DFT results

- CoCl3, 2D slab: DFT-HSE06 electron affinity 4.63 eV
- orthorhombic BeCd2O3 (Cmc2_1, No. 36), (110) slab, 10.0 Å film: DFT-PBEsol electron affinity 5.15 eV
- MgZn3SeTe3 (Cm), (010) surface, 8.5 Å film: HISS electron affinity 3.10 eV
- Zr3Ti2S10 (C2/m), sheet, 2 layers: HISS electron affinity 5.46 eV
- monoclinic Y2ScIn3Se6 (C2/m, No. 12), (010) slab, 6.0 Å film: DFT-HSE06 electron affinity 3.12 eV
- rhombohedral ZnInAsSe (R3m, No. 160), (11-20) slab, 16.7 Å film: DFT-PBEsol electron affinity 4.33 eV
- orthorhombic InGaAsSb (P222_1, No. 17), (110) slab, 17.3 Å film: DFT-PBEsol electron affinity 4.25 eV
- trigonal In3AlAs2Sb2 (P3m1, No. 156), (11-20) slab, 6.6 Å film: HISS+SOC electron affinity 4.13 eV
- tetragonal Mg3ZnO4 (P4/nmm, No. 129), (100) slab, 4.5 Å film: r2SCAN+rVV10 electron affinity 3.37 eV
- Al4CO4 (Cmc21), (010) surface, 8.6 Å film: rSCAN electron affinity 4.94 eV
- FrICl2 (R-3m), (10-10) surface, 10.9 Å film: DFT-HSE06 electron affinity 3.15 eV
- ScGeTaO6 (P42nm), (100) surface, 4.6 Å film: GAM electron affinity 4.01 eV
- Ba2HfSe4 (I4/mmm), (100) surface, 10.2 Å film: DFT-HSE06 electron affinity 3.01 eV
- monoclinic Ga2Al2NP3 (Cm, No. 8), (010) slab, 7.3 Å film: DFT-HSE06 electron affinity 3.70 eV
- monoclinic MgBeCd2Te4 (Cm, No. 8), (010) slab, 6.6 Å film: DFT-r2SCAN electron affinity 3.49 eV
- trigonal Pb2CdSeTe2 (P3m1, No. 156), (11-20) slab, 10.9 Å film: MS1 electron affinity 3.79 eV
- trigonal MgSnCoF6 (P312, No. 149), (11-20) slab, 8.0 Å film: DFT-HSE06 electron affinity 2.33 eV
- RbNaHg2Br6 (R-3), (11-20) surface, 14.2 Å film: DFT-PBEsol (remark: doubtful: the cells may differ in a second way, such as a distortion that only some of them made, so their differences needn't come from the stated change) electron affinity 4.40 eV
- rhombohedral MgHgI2 (R-3m, No. 166), (11-20) slab, 8.2 Å film: DFT-r2SCAN (remark: doubtful: the cells may differ in a second way, such as a distortion that only some of them made, so their differences needn't come from the stated change) electron affinity 2.82 eV
- HgZn3STe3 (Amm2), (010) surface, 17.0 Å film: DFT-HSE06 electron affinity 4.71 eV
- ZrS2Br2, Cl at the Br position in a sheet, 3.57% Cl: DFT-HSE06 (remark: doubtful: the result may have an error that comes from the set-up or the analysis) electron affinity 4.31 eV
- Cs2SnCl4Br2 (I4/mmm), (100) surface, 15.0 Å film: HSEsol electron affinity 4.25 eV
- trigonal TiMo2SiC4 (P3m1, No. 156), (11-20) slab, 8.3 Å film: DFT-PBEsol electron affinity 4.22 eV
- Zn3S2Se (P3m1), (11-20) surface, 5.8 Å film: PBEsol+D3(BJ) electron affinity 3.65 eV
- Na4UO5 (I4/m), (001) surface, 9.2 Å film: DFT-HSE06 electron affinity 1.10 eV
- rhombohedral Mn3PtS8 (R-3m, No. 166), 2D slab, 1 layer: DFT-r2SCAN electron affinity 5.38 eV
- hexagonal Ca2NCl (P6_3/mmc, No. 194), (11-20) slab, 3.6 Å film: r2SCAN+D3(BJ) (remark: doubtful: the result may owe much to the strain of another method's geometry) electron affinity 1.41 eV
- SnPtS2Se2, neutral S-on-Se antisite (next to 1 Pt and 2 Sn) in a sheet, 36-atom cell: DFT-PBEsol (remark: doubtful) electron affinity 4.56 eV
- orthorhombic CsO (Cmce, No. 64), (110) slab, 15.9 Å film: DFT-PBEsol electron affinity 0.80 eV
- monoclinic Fr5Br2I3 (C2/m, No. 12), (110) slab, 15.2 Å film: DFT-HSE06 electron affinity 1.57 eV
- rhombohedral Nb2Mo2O11 (R-3m, No. 166), 2D slab, 2 layers: DFT-PBEsol electron affinity 6.53 eV
- RbGaSbH (P3m1), (11-20) surface, 10.9 Å film: DFT-HSE06 electron affinity 2.31 eV